{"compound": "MnTiF₆", "space_group": "P1̄", "method": "r2SCAN meta-GGA", "average volume per atom [Å³/atom]": 14}
{"compound": "Ga3AlSb2As2", "space_group": "Amm2", "method": "r2SCAN meta-GGA", "average volume per atom [Å³/atom]": 26}
{"compound": "BaMg₂P₂O₈", "space_group": "P3̄", "system": "on the lattice of SrMg2P2O8", "method": "HSE06+BSE", "lowest direct exciton binding energy [eV]": 1.154, "lowest dipole-allowed exciton energy [eV]": 5.668, "refractive index at 589 nm including excitonic effects": 1.649}
{"compound": "Cs₂LiInF₆", "space_group": "P3̄m1", "method": "r2SCAN+D3(BJ)", "remark": "doubtful", "hole conductivity effective mass (directional harmonic mean) [m_e]": 5.361}
{"compound": "chalcopyrite MgSiAs₂", "system": "+5.4% shear strain between [001] and [100]", "method": "r2SCAN meta-GGA", "static dielectric constant ε0": 11}
{"compound": "Mg3Sc4Hf", "space_group": "P4/mmm", "method": "r2SCAN meta-GGA", "average volume per atom [Å³/atom]": 23}
{"compound": "ordered AgSe₀.₅S₀.₅", "space_group": "Cm", "method": "r2SCAN-L", "average volume per atom [Å³/atom]": 21}
{"compound": "TaNi₅", "space_group": "P6̄2m", "system": "-4.5% uniaxial strain along [0001]", "method": "EAM (force field)", "average volume per atom [Å³/atom]": 11}